DFT results

Crystal; Case; Method; Remark; Result
a-SiO2 with a surface OH coverage of 4.1 per nm²; "reaction O-H* + Mo(MeCp)(CO)2(NO) → O-Mo(CO)2(NO)* + MeCpH (Mo(MeCp)(CO)2(NO) = dicarbonyl(methylcyclopentadienyl)(nitrosyl)molybdenum) at a full inhibitor layer of bis(dimethylamino)dimethylsilane (bound by SiMe2(NMe2)2 + H* → SiC4H12N* + C2H7N; 2.1 per nm²), A = 1.45 nm², P = 10 Pa"; transition-state theory on rev-vdW-DF2//r2SCAN+rVV10; "not checked against measurements; from a constrained structure, not a true saddle; one patch of a glass that a learned potential made; the slab has a lower form; with estimated vibrations"; "log10 of net reaction events per site per second at 150 °C, disregarding competing reactions -17.3; log10 of net reaction events per site per second at 250 °C, disregarding competing reactions -14.2; log10 of net reaction events per site per second at 350 °C, disregarding competing reactions -12.1"
amorphous WO3 with 4.1 OH per nm² (a model of tungsten's native oxide), carrying the product of O-H* + MoOCl4 → O-MoOCl3* + HCl; reaction MoOCl3* + H2 → MoHOCl2* + HCl, 1.46 nm² cell, gas at 10 Pa; transition-state theory on optB88-vdW//r2SCAN+rVV10; "not checked against measurements; one patch of a glass that a learned potential made; the precursor's own reaction is doubtful; the reference surface relaxed to a lower form"; "log10 of net reaction events per site per second at 150 °C, disregarding competing reactions -13.7; log10 of net reaction events per site per second at 250 °C, disregarding competing reactions -10.6; log10 of net reaction events per site per second at 350 °C, disregarding competing reactions -8.6; log10 of net reaction events per site per second at 450 °C, disregarding competing reactions -7.1"
bare TiN(100); "reaction [C6H6N]* + InCp → C5H5* + [C6H6N]In (InCp = (cyclopentadienyl)indium) at a full inhibitor layer of aniline (bound by aniline → C6H6N* + ½ H2; 4.5 per nm²), 1.78 nm² cell, gas at 10 Pa"; transition-state theory on rev-vdW-DF2//r2SCAN+rVV10; "not checked against measurements; from a constrained structure, not a true saddle; its electronic state is in doubt; the final products' energy is unknown; with estimated vibrations"; "log10 of net reaction events per site per second at 150 °C, disregarding competing reactions -47.4; log10 of net reaction events per site per second at 250 °C, disregarding competing reactions -38.3; log10 of net reaction events per site per second at 350 °C, disregarding competing reactions -32.1"
bare tungsten(110); "reaction [C8H20NSi]* + Hf(NMe2)4 → NMe2* + [C8H20NSi]Hf(NMe2)3* (Hf(NMe2)4 = tetrakis(dimethylamido)hafnium) at a full inhibitor layer of (tert-butyl)(dimethylamino)dimethylsilane (bound by SiMe2(tBu)(NMe2) → SiC8H20N* + ½ H2; 2.0 per nm²), A = 1.48 nm², P = 10 Pa"; transition-state theory on optB88-vdW//r2SCAN+rVV10; "not checked against measurements; from a constrained structure, not a true saddle; the final products' energy is unknown; with estimated vibrations"; "log10 of net reaction events per site per second at 150 °C, disregarding competing reactions -45.3; log10 of net reaction events per site per second at 250 °C, disregarding competing reactions -37.9; log10 of net reaction events per site per second at 350 °C, disregarding competing reactions -32.9"
amorphous HfO2 with 6.7 OH per nm²; reaction OH* + toluidine → C7H8N* + H2O (toluidine = p-toluidine), 1.19 nm² cell, gas at 10 Pa; transition-state theory on ωB97M-V//r2SCAN+rVV10; "r2SCAN+rVV10 missed its lab check on sticking probabilities; one patch of a glass that a learned potential made"; "log10 of net reaction events per site per second at 150 °C, disregarding competing reactions -6.3; log10 of net reaction events per site per second at 250 °C, disregarding competing reactions -2.0; log10 of net reaction events per site per second at 350 °C, disregarding competing reactions -0.8; log10 of net reaction events per site per second at 450 °C, disregarding competing reactions -0.4"
bare Ru(0001); "reaction [C5H7O2]* + HfCp2Me2 → Me* + [C5H7O2]Hf(C5H5)2Me* (HfCp2Me2 = bis(cyclopentadienyl)dimethylhafnium) at a full inhibitor layer of acetylacetone (enol) (bound by Hacac → C5H7O2* + ½ H2; 2.5 per nm²), less one molecule per cell,, 1.57 nm² cell, gas at 10 Pa"; transition-state theory on rev-vdW-DF2//r2SCAN+rVV10; "not checked against measurements; from a constrained structure, not a true saddle; the product can fall back, so it assumes a further step that takes 1 s; with estimated vibrations"; "log10 of net reaction events per site per second at 150 °C, disregarding competing reactions 0.7; log10 of net reaction events per site per second at 250 °C, disregarding competing reactions -0.1; log10 of net reaction events per site per second at 350 °C, disregarding competing reactions -1.7"
amorphous Si3N4 at coverages of 4.3 NH2/nm² and 4.3 NH/nm² after conversion of one N-H* site to N-WF5* by WF6 with release of HF; reaction WF5* + H2 → WHF4* + HF, A = 1.16 nm², P = 10 Pa; transition-state theory on rev-vdW-DF2//r2SCAN+rVV10; "not checked against measurements; its edge-sharing tetrahedra may be unusually reactive; one patch of a glass that a learned potential made; the precursor's own reaction is doubtful; the slab has a lower form"; "log10 of net reaction events per site per second at 150 °C, disregarding competing reactions -13.1; log10 of net reaction events per site per second at 250 °C, disregarding competing reactions -9.6; log10 of net reaction events per site per second at 350 °C, disregarding competing reactions -7.2; log10 of net reaction events per site per second at 450 °C, disregarding competing reactions -5.6"
native oxide of molybdenum, modeled as amorphous MoO3 with 4.1 OH per nm²; "reaction O-H* + MoO2Cl2 → O-MoO2Cl* + HCl at a full inhibitor layer of pyridine (bound by pyridine → C5H4N* + H*; 2.0 per nm²), less one molecule per cell,, A = 1.46 nm², P = 10 Pa"; transition-state theory on optB88-vdW//r2SCAN+rVV10; "not checked against measurements; a lower path may exist; a structure isn't fully relaxed; from a constrained structure, not a true saddle; its electronic state is in doubt; one patch of a glass that a learned potential made; the constraint may raise the top; with estimated vibrations"; "log10 of net reaction events per site per second at 250 °C, disregarding competing reactions 0.0; log10 of net reaction events per site per second at 400 °C, disregarding competing reactions -0.2; log10 of net reaction events per site per second at 550 °C, disregarding competing reactions -0.3"
bare copper(111); "reaction Ru(EtCp)2 → Ru(EtCp)* + EtCp* (Ru(EtCp)2 = bis(ethylcyclopentadienyl)ruthenium) at a full inhibitor layer of butyltrihydroxysilane (bound by Si(nBu)(OH)3 → SiC4H11O3* + ½ H2; 5.4 per nm²), less one molecule per cell,, A = 1.48 nm², P = 10 Pa"; transition-state theory on rev-vdW-DF2//r2SCAN+rVV10; "not checked against measurements; a surface atom is drawn up, over an unknown barrier; from a constrained structure, not a true saddle; the final products' energy is unknown; the inhibitors move aside, over an unknown barrier; the reference layer relaxed to a lower form; with estimated vibrations"; "log10 of net reaction events per site per second at 150 °C, disregarding competing reactions -42.4; log10 of net reaction events per site per second at 250 °C, disregarding competing reactions -34.4; log10 of net reaction events per site per second at 350 °C, disregarding competing reactions -28.9"
bare Mo(110); reaction WCl5 → WCl4* + Cl*, 1.12 nm² cell, gas at 10 Pa; transition-state theory on rev-vdW-DF2//r2SCAN+rVV10; "this method missed its lab check on sticking probabilities; a lower path may exist; a structure isn't fully relaxed; with estimated vibrations"; "log10 of net reaction events per site per second at 150 °C, disregarding competing reactions 4.1; log10 of net reaction events per site per second at 250 °C, disregarding competing reactions 4.1; log10 of net reaction events per site per second at 350 °C, disregarding competing reactions 4.0; log10 of net reaction events per site per second at 450 °C, disregarding competing reactions 4.0"
bare TaN(100), cubic phase, distorted; "reaction Hf(NMe2)4 → C8H23HfN4* + H* (by C-H scission, on the surface's metal atoms; Hf(NMe2)4 = tetrakis(dimethylamido)hafnium) at a full inhibitor layer of aniline (bound by aniline → C6H6N* + ½ H2; 3.9 per nm²), less one molecule per cell,, A = 1.54 nm², P = 10 Pa"; transition-state theory on optB88-vdW//r2SCAN+rVV10; "not checked against measurements; from a constrained structure, not a true saddle; its electronic state is in doubt; the ideal slab's distortion is peculiar to this cell; with estimated vibrations"; "log10 of net reaction events per site per second at 150 °C, disregarding competing reactions -8.7; log10 of net reaction events per site per second at 250 °C, disregarding competing reactions -8.7; log10 of net reaction events per site per second at 350 °C, disregarding competing reactions -8.7"